Calculated properties

| Compound | Space group | System | Method | Remark | Result |
|---|---|---|---|---|---|
| N on O's site in amorphous InGaZnO4 of low density (5.24 g/cm³) | - | at an O site originally bonded to Ga at 1.81 Å, Ga at 1.86 Å, Zn at 2.00 Å | HSE06 | a learned potential made the glass; not checked against measurements, and a related check on crystals missed; one site in one model; includes a lasting rearrangement of the glass | (+1/-1) CTL above the VBM 1.74 eV |
| Si | - | substitutional gallium impurity, charge-state-specific ground-state geometry | HSE06 | - | principal value of the isotropic elastic dipole tensor, P, for q = -1 and E<sub>F</sub> = E<sub>VBM</sub> (positive = expansive) 2.0 eV |
| alpha-quartz O<sub>2</sub>Si | P3<sub>2</sub>21, #154 | substitutional vanadium on the silicon site | r2SCAN with HSE06 band edges | less sure for a partly filled d or f shell; the host's gap may be too narrow; this method missed its lab check | (+1/0) CTL above the VBM 3.33 eV; (+1/0) CTL below the CBM 4.46 eV; (0/-1) CTL above the VBM 5.19 eV; (0/-1) CTL below the CBM 2.61 eV |
| bare ruthenium(0001) | - | bis(tert-butylimido)bis(dimethylamido)molybdenum adsorbed, A = 1.57 nm², P = 10 Pa | transition-state theory on rev-vdW-DF2//r2SCAN+rVV10 | this method missed its lab check on desorption | common logarithm of the fraction of sites occupied by the intact molecule at equilibrium at 250 °C, disregarding reactions 0.0 |
| baddeleyite-type HfO<sub>2</sub> | - | substitutional chromium on the hafnium site, charge-state-specific ground-state geometry | HSE06 | the supercell may bias an open shell's anisotropy; not checked against measurements | dE_f/dε_∥ ((001) biaxial strain, tension positive, charge state -1, E<sub>F</sub> = E<sub>VBM</sub>) 71 meV/%; slope of defect formation energy vs. tensile strain, uniaxial stress along [100], charge -1, Fermi level at the valence band edge -24 meV/% |
| the reaction HF* → F* + H* on Mo(110) precovered with 11.6 C per nm² | - | 1.12 nm² cell | rev-vdW-DF2 | the layer has a lower arrangement that the search missed; the surface itself rearranges; counts from the reactant's rearranged layer; the search may have missed a lower arrangement of the layer; may include a further rebuilding of the surface | fluorine-hydrogen distance in the activated complex (bond being broken) 1.22 Å; rigid-slab imaginary frequency at the first-order saddle point, given as a positive number 1049 cm-1; net adsorbate charge at the transition state from Bader analysis -0.51 e; zero-point energy contribution to the forward activation barrier -0.13 eV |
| 4H-SiC | P63mc | In on Si's site, 4H polytype, charge 0, spin 1/2, on the hexagonal site of Si, about C1 symmetry, nucleus: Si with 4 C at 1.86 to 1.90 Å, 1.86 Å from the atom with the most spin | PBEsol on HSE06 geometries | the isotropic part lacks core polarization | isotropic HFCC of ²⁹Si 11.9 MHz; anisotropic part b of the silicon-29 hyperfine interaction (where A∥ = a + 2b) -1.88 MHz |
| Br-modified Cu(111) (9.1 Br nm⁻² added to the bare surface) | - | recoil ejection of Br from the surface, Br recoil perpendicular to and away from the surface, outermost site, 1 Br–Cu surface bond, cell area 0.66 nm², 0 K | r2SCAN molecular dynamics | this method missed its lab check on differences between elements' cohesive energies; from the kinematics of one elastic head-on hit from behind, so not a sputtering threshold | minimum He projectile energy E<sub>min</sub> for the threshold recoil 15.9 eV; minimum Ne projectile energy E<sub>min</sub> for the threshold recoil 4.49 eV; minimum Ar projectile energy E<sub>min</sub> for the threshold recoil 3.25 eV; minimum Kr projectile energy E<sub>min</sub> for the threshold recoil 2.89 eV; minimum Xe projectile energy E<sub>min</sub> for the threshold recoil 3.07 eV; threshold electron energy for knock-on ejection 96.2 keV |
| Al | Fm-3m, #225 | Hf replacing Al at the coherent twin interface with (111) twin plane | r2SCAN (VASP) | not checked against measurements; the reference site may not be converged | segregation energy at the site closest to the fault plane (negative = bound) -0.039 eV |